HSE06 on r2SCAN geometries gives a Zn atom (bonded to 4 O at 1.91 to 2.06 Å) in amorphous In-Ga-Zn-O (In:Ga:Zn = 4:1:1) (pristine, quenched model 1) (remark: such values missed their lab check; a learned potential made the glass; the sign means little, as η is near 1) a ⁶⁷Zn quadrupole coupling constant (C_Q) of -24.7 MHz.
r2SCAN-D4/SMD//B3LYP-D4 predicts that the aqueous cleavage of the Si-H bond of Si(OSiH3)(SiH3)(OH)-H (a cluster model of silicon with oxygen) by HF (associative pathway, 3 additional explicit waters, etchant concentration 1 mol/L) (remark: this method missed its lab check) has a Gibbs free energy of the reactant complex relative to the separated reactants at 25 °C of 16.8 kJ mol⁻¹, a free energy of activation from the separated reactants to the first transition state at 25 °C (Si–F bond formation with 3 hydrogen transfers) of 48.2 kJ mol⁻¹, a ΔG(INT) vs. separated reactants (adduct, 25 °C) of 20.7 kJ mol⁻¹, a Gibbs free energy of TS2 (Si–H cleavage and 3 H transfers) relative to the separated reactants at 25 °C of 49.6 kJ mol⁻¹ and a G$_{rel}$ of the product complex (25 °C, reference: infinitely separated reactants) of -89.5 kJ mol⁻¹.
ωB97M-V//PBE0-D3(BJ) predicts that the gas-phase reaction Si(NEtMe)4 → Si(NHMe)(NEtMe)3 + C2H4 (remark: not checked against measurements) has a ΔH‡_298K for a single step of 284.8 kJ mol⁻¹, a Gibbs activation energy of the one-step reaction at 298 K and 1 bar of 287 kJ mol⁻¹, a Gibbs activation energy of the one-step reaction at 500 K and 1 bar of 288 kJ mol⁻¹ and a Gibbs activation energy of the one-step reaction at 700 K and 1 bar of 290 kJ mol⁻¹.
r2SCAN+rVV10 on rescaled PBEsol geometries gives the B step (close-packed, with a triangular microfacet) on the (111) surface of CoSi2 (fluorite structure, unreconstructed, terrace ending in a whole Si-Co-Si layer, one layer high, from the vicinal (553) surface with terraces 14.1 Å wide, lowest-energy edge termination in PBEsol at midway chemical potentials, whose least coordinated atom is Co with 6 neighbours, stoichiometric) (remark: this method missed its lab check) a ledge formation energy per edge repeat unit of 675 meV and a ledge energy per unit length of 179.9 meV/Å.
rev-vdW-DF2 gives CH$_3$C(CH$_2$)OH adsorbed on the Mo(110) surface (remark: this method missed its lab check on binding energies) a Gibbs adsorption energy within the harmonic approximation at 200 °C and 10 Pa of -0.57 eV, a Gibbs adsorption energy within the harmonic approximation at 300 °C and 10 Pa of -0.28 eV and a Gibbs adsorption energy within the harmonic approximation at 400 °C and 10 Pa of 0.00 eV.
PBE0-D3(BJ)//ωB97X-D3(BJ) predicts that the gas-phase dissociative electron attachment e⁻ + Ni(allyl) → Ni⁻ + allyl (remark: not checked against measurements) has an E$_{th}$ (thermochemical, 0 K) of 0.84 eV.
optB88-vdW//r2SCAN+rVV10 predicts that the reaction MoOCl4 → MoOCl3* + Cl* (opening one of the surface's Si-Si bonds) on Si(100)-(2×1) with two H per dimer, one on each dimer atom (cell footprint 1.18 nm²) (remark: not checked against measurements; the path was followed in a higher electronic state) has a ΔE$_r$ for forming the adsorbed products from the non-interacting reactants of -1.38 eV.
r2SCAN+rVV10 predicts that the band of the O-H stretch of weakly hydrogen-bonded OH bonded to Si (the lower in wavenumber of 2 such; one mode per cell) at the reacting site before the step Hf-O-H* + ZrCl4 → Hf-O-ZrCl3* + HCl (earlier: HfCl4 binds at O-H and loses Cl as HCl, then H2O replaces the grafted group's Cl with OH, releasing HCl (three times)) on hydroxylated α-cristobalite SiO$_2$(101) (single silanols, 4.9 OH/nm²) (cell covering 1.6 square nanometres) (remark: not checked against measurements) has an absolute IR intensity A per cell (E-field perpendicular to the surface) of 16 km/mol.
rev-vdW-DF2 predicts that the reaction CH3CH(CH3)NCHCHNH* → CH3CH(CH3)NCHCHN* + H* on Ni/Si-terminated NiSi(111) has a d(N–H) at the transition state for the bond being cleaved of 1.46 Å, a TS imaginary mode frequency with a frozen slab (absolute value) of 1234 cm⁻¹, a Q$_{ads}$^TS (Bader, net) of -1.88 e and a zero-point energy correction to the forward activation energy of -0.20 eV.
HSE06 (partly with r2SCAN force constants) + T-matrix predicts that cerium replacing aluminum in corundum (aluminum oxide) (net charge +1 e) (remark: not checked against measurements; the defect's scattering is probably a little low; a weak resonance can come from the cell's size) has a phonon-scattering resonance frequency f$_{res}$ of 2.9 THz.
HSE06-D3(BJ)//r2SCAN+rVV10 gives the etch step (*Si)SiH3 + *Ge-H → *Si + *Ge + SiH4(g) (SiH4 leaving, with a neighbour's H; once the site has reacted with 2 H2) on (100)-oriented Si$_{0.5}$Ge$_{0.5}$ with a 2×1 surface whose dimer atoms each carry one H (at the Si initially coordinated to three H (1.48, 1.48, 1.49 Å) and one Si (2.35 Å), cleavage of its 2.35 Å bond, 1.22 nm² surface cell) (remark: r2SCAN+rVV10 missed its lab check on desorption; may include the relief of strain in an etched pit; one random arrangement of the alloy) a reaction energy ΔE with the products at infinite separation of 1.64 eV and an energy required to desorb the volatile reaction product of 0.36 eV.
DD-PBE0 predicts that one added water molecule (whole or as two hydroxyls) in amorphous In-Ga-Zn oxide (In:Ga:Zn = 3:1:2) (at a site beside a void where it rests at charge 0 as two hydroxyls, with O bonded to Zn at 2.06 Å, In at 2.14 Å, and O bonded to Ga at 1.96 Å, In at 2.34 Å) (remark: a learned potential made the glass; not checked against measurements, and a related check on crystals missed; one site in one model) has an energy change on splitting the molecule into two hydroxyl groups of -0.21 eV.